First-principles data

FrAgS (space group Cmcm), neutral Fr vacancy, 24-atom cell / GAM (remark: doubtful: the moment doesn't fit the electron count, so bands are partly filled on this k-mesh) / calculated width of the largest electronic gap close to E_F 1.922 eV / calculated energy separation between the highest filled and lowest empty states 0.000 eV
cubic HfFe2Ge (space group Fm-3m), neutral vacancy on the Hf sublattice, supercell size: 32 atoms / rMS-RPBEl / total spin moment m_s of the cell 20 Bohr magnetons / highest spin moment of any atom 2.063 Bohr magnetons
orthorhombic SnSiO4 (space group Pmmm) / revTPSS / electron band mass 0.24 mₑ
Ca5Ag2Al (space group Fmmm), neutral Ag-on-Al antisite, 32-atom cell, from the pure elements / r²SCAN / energy of formation 0.0 eV
monoclinic ZnCdV2O7 (space group C2) / GGA-PBEsol / electron band mass 1.83 mₑ
double perovskite LiLa2MoO6, neutral vacancy on the Li sublattice, supercell size: 40 atoms / PBEsol+DMFT / highest long-lived on-site d-electron moment in the paramagnetic (PM) phase 0.833 Bohr magnetons / highest instantaneous on-site magnetic moment of the d electrons 1.631 Bohr magnetons
InSb2S4F, As substituting for Sb (5-fold site) in a sheet, substituted fraction x = 1/8 / r2SCAN+D3(BJ)-ATM (remark: doubtful) / electron affinity 4.0 eV
tetragonal Ni4Al (space group I4/m) / EAM (force field) / lowest q = 0 optical phonon frequency ν_opt (minus sign if imaginary) 188.4 cm⁻¹